optB88-vdW//rev-vdW-DF2 run on decomposition of adsorbed (CH₃)₂NNH₂ to adsorbed N(CH₃)₂ and adsorbed NH₂ on Ru(0001) with 5.9 preadsorbed Cl atoms per nm², cell cross-section 1.02 nm^2 (remark: the same calculation in rev-vdW-DF2 missed its lab check on clean surfaces' barriers) finished: activation barrier from the adsorbed reactant = 0.59 eV, energy of the transition state less that on the clean surface, both relative to the gas = 0.54 eV
r2SCAN ΔSCF on r2SCAN+rVV10 geometries run on silicon (100) surface (2×1) whose dimers each carry one hydrogen atom and one OH group, with all the groups on the same side of the row, O atom (in a molecule with no bond to the surface; bonded to H and O; accepting an H bond from O, donating an H bond to O; one of 2 alike) of intact adsorbed H2O2, θ = 0.85 nm⁻² (remark: not checked against measurements; the surface is metastable, as it has a lower form; at best metastable, as a reacted form is lower; less sure, as electrons probably drifted into a level that the hole pulls down; a charge-transfer final state, so the main line may lie higher) finished: core-level O 1s binding-energy shift (relative to O bonded to H and O in gaseous H2O2) = -3.28 eV, final-state (screening) part of the O 1s shift (relative to O bonded to H and O in gaseous H2O2) = -3.26 eV
ωB97X-D3(BJ) run on gas-phase oxidative-addition pathway from PtCl₂(CO) + PH₃ to PtH(PH₂)Cl₂(CO) finished: Hirshfeld charge on the Pt in the first reactant = 0.41 e, P-H distance (reacting bond in the second reactant) = 1.42 Å, P-H Mayer bond order (reacting bond in the second reactant) = 0.98, Hirshfeld charge on the P in the second reactant = 0.02 e
ωB97X-D3(BJ) run on gaseous Mo(OC6H5)(N(CH3)2)3 finished: dipole moment = 2.41 D
HSE06 run on tetragonal germanium dioxide, V(O) center, spin state with total moment 0 μB for defect charge +2 and 1 μB for defect charge +1 (remark: one charge is never the lowest (negative U); from an extrapolated curve; such values missed their lab check) finished: relaxation energy (charge +1, from the geometry of charge +2) = 1.12 eV, Huang Rhys factor (charge +1, from the geometry of charge +2) = 23
r2SCAN on HSE06 geometries run on hexagonal La2O3 (P-3m1), Ge on La's site next to interstitial H, charge +1, spin 1/2, about Cs symmetry, nucleus: La with 7 O at 2.33 to 2.75 Å and 1 H at 2.88 Å, 4.03 Å from the atom with the most spin, mean of 2 alike (remark: this charge is never the stable one; the isotropic part lacks core polarization) finished: isotropic ¹³⁹La hyperfine coupling a = 13.8 MHz, axial ¹³⁹La hyperfine coupling b (A∥ = a + 2b) = 1.45 MHz
RPBE//rev-vdW-DF2 run on CH₃NC(CH₃)NCH* + O* → CH₃NC(CH₃)NC* + OH* on Co(0001) finished: activation barrier from the separately adsorbed reactants = 1.32 eV
r2SCAN+rVV10 run on InGaZnO₄ with an amorphous structure, reaction In-O + H2S → In-SH + H-O of one molecule with one In-O bond, one representative bond of length 2.12 Å between the attacked In (bound to 5 O) and the departing O (bound to 4 In, at 90°, 99° and 117° to the bond) (remark: this method missed its lab check on reaction energies; a learned potential made the glass; other bonds change too; the search is unsure in glasses with a metal; the attacked bond doesn't fully break) finished: free energy of reaction (each gas at 1 bar, 25 °C) = 3.14 eV, free energy of reaction (each gas at 1 bar, 400 °C) = 3.81 eV, free energy of reaction (each gas at 1 bar, 900 °C) = 4.65 eV
harmonic transition-state theory on rev-vdW-DF2 run on the reaction Cu(CH3CH(CH2)CH3)* → Cu* + CH3CH(CH2)CH3* on Al/Cu-terminated η2-CuAl(001) (axes b < c < a) (remark: this method missed its lab check on barriers) finished: log10 of the forward rate constant in s⁻¹ (200 °C) = 4.9, log10 of the forward rate constant in s⁻¹ (300 °C) = 6.2, log10 of the forward rate constant in s⁻¹ (400 °C) = 7.1, log10 of the backward rate constant in s⁻¹ (300 °C, per site at unit coverages) = 6.5
harmonic transition-state theory on optB88-vdW//rev-vdW-DF2 run on Al(CH₃)Cl_ads → Al(CH₃)_ads + Cl_ads on aluminum-terminated Ni₂Al₃(101̄1) (remark: the same calculation in rev-vdW-DF2 missed its lab check on barriers) finished: log10 of the forward rate constant in s⁻¹ (200 °C) = 12.1, log10 of the forward rate constant in s⁻¹ (300 °C) = 12.1, log10 of the forward rate constant in s⁻¹ (400 °C) = 12.2, log10 of the backward rate constant in s⁻¹ (300 °C, per site at unit coverages) = 8.0
r2SCAN+rVV10 run on Au(111) surface, no adsorbates or surface termination groups, reaction NH3 → NH2* + H* (dissociative adsorption), periodic surface cell, 1.16 nm² (remark: not checked against measurements) finished: adsorption energy before reaction (negative if bound) = -0.67 eV, reaction energy (from the separated reactants to the product) = 1.27 eV, reaction energy (from the separated reactants to the product, at the best site found) = 0.76 eV
B2GP-PLYP-D3(BJ)//ωB97X-D3(BJ) run on the gas-phase dissociation GaH2(hmds) → GaH(hmds) + H, hmds: bis(trimethylsilyl)amido (remark: not checked against measurements) finished: bond dissociation energy at 0 K = 3.31 eV
r2SCAN+rVV10 run on TiN(111) with a full next-N-site layer of O, one in three of them bearing H, gain peak (mostly the antisymmetric C-H stretch of CH3 bonded to Si) in the infrared difference spectrum (after less before, reacting groups only, field normal to the surface, 20 cm-1 line width) of the step O-H* + SiMe3(NMe2) → O-SiMe3* + HNMe2, supercell cross-section 0.9 nm² (remark: such values missed their lab check in r2SCAN+rVV10; an idealized termination; the product may have lower forms) finished: harmonic wavenumber = 3097 cm-1
LAK run on Al_Zr in the TiN(001)/a-ZrO₂/TiN(001) stack with 5.2 excess O per nm², interface 1, 2.5 Å from the electrode's outermost plane, site bonded to 1 N and 6 O, 8.6×10¹³ /cm² (remark: one site in one model; includes a wider rearrangement of the stack; not checked against measurements) finished: formation energy at the electrode's Fermi level (against fcc Al and hcp Zr) = 2.06 eV
LAK on r2SCAN geometries run on amorphous In-Ga oxide (In:Ga = 2:1), In atom (bonded to 4 O and 1 H; to 5 O without the defect; 1.97 Å from the defect) at an O vacancy holding one H (charge -1; as H on metal; the missing O was bonded to 2 In and 1 Ga; nearest metals Ga at 1.9 Å, In at 2.2 Å, In at 2.3 Å, In at 3.0 Å and In at 3.6 Å) (remark: such values missed their lab check, which had only other elements; a learned potential made the glass; it may ionize in a larger cell; metals trap two of the electrons, and in HSE06 such forms are almost never as stable as charge +1; includes a lasting rearrangement of the glass) finished: quadrupole coupling C_Q of ¹¹⁵In = -175 MHz
G0W0@ωB97X-D3(BJ)//ωB97X-D3(BJ) run on gaseous Ta(NtBu)(NMe2)2, name: (tert-butylimido)bis(dimethylamido)tantalum (remark: not checked against measurements) finished: binding energy of occupied level 19 (counted from the highest, with levels of like energy grouped) = 16.1 eV, binding energy of occupied level 20 (counted from the highest, with levels of like energy grouped) = 17.1 eV, binding energy of occupied level 21 (counted from the highest, with levels of like energy grouped) = 20.0 eV, binding energy of occupied level 22 (counted from the highest, with levels of like energy grouped) = 21.9 eV, binding energy of occupied level 23 (counted from the highest, with levels of like energy grouped) = 22.1 eV, binding energy of occupied level 24 (counted from the highest, with levels of like energy grouped) = 22.9 eV